Calculated properties

formula  symmetry  theory  formation energy [eV/atom]
Ca4Th3Sn2As8  R-3m  r²SCAN+rVV10  -1.30
Tl13Sb5O2  P-1  r²SCAN+rVV10  -0.25
Sc3Ti4MoN8  R-3m  r²SCAN  -1.84
DyYGaAlO6  P-1  r²SCAN  -3.33